DFT results

[HSE06 on r²SCAN geometries] amorphous-phase InGaZnO4, Ga atom (bonded to 4 O at 1.80 to 1.91 Å), defect-free, quenched sample 2 (remark: such values missed their lab check; a learned potential made the glass): nuclear quadrupole coupling constant C_Q of ⁷¹Ga = 29.2 MHz
[r2SCAN meta-GGA] amorphous Ga2O3, Ga atom (bonded to 5 O at 1.89 to 2.06 Å), defect-free, quenched sample 1 (remark: such values missed their lab check; a learned potential made the glass): nuclear quadrupole coupling constant C_Q of ⁷¹Ga = -6.7 MHz, η (EFG) = 0.79
[HSE06 on r²SCAN geometries] amorphous In-Ga-Zn oxide (In:Ga:Zn = 3:1:1), Ga atom (bonded to 4 O; 2.40 Å from the defect) at interstitial H (charge +1; as a hydroxyl; nearest metals Ga at 2.4 Å, Zn at 2.7 Å, Zn at 2.8 Å, Zn at 2.9 Å and Ga at 3.0 Å) (remark: such values missed their lab check; a learned potential made the glass): nuclear quadrupole coupling constant C_Q of ⁷¹Ga = 19.8 MHz
[r2SCAN meta-GGA] amorphous mixed oxide of indium, gallium and zinc in the atomic proportions 1:3:2, Ga atom (bonded to 4 O at 1.84 to 1.95 Å), defect-free, quenched sample 3 (remark: such values missed their lab check; a learned potential made the glass): nuclear quadrupole coupling constant C_Q of ⁷¹Ga = 18.6 MHz, η (EFG) = 0.23
[LAK on r²SCAN geometries] amorphous mixed oxide of indium, gallium and zinc in the atomic proportions 1:3:6, Ga atom (bonded to 4 O at 1.81 to 1.92 Å) (the lower in coupling of 2 such), defect-free, quenched sample 4 (remark: such values missed their lab check; a learned potential made the glass; the sign means little, as η is near 1): nuclear quadrupole coupling constant C_Q of ⁷¹Ga = -24.0 MHz
[HSE06 on r²SCAN geometries] In-Ga-O in the amorphous phase (In:Ga at. ratio 1:1), Ga atom (bonded to 6 O at 1.87 to 2.33 Å), defect-free, quenched sample 4 (remark: such values missed their lab check; a learned potential made the glass; the sign means little, as η is near 1): nuclear quadrupole coupling constant C_Q of ⁷¹Ga = 15.7 MHz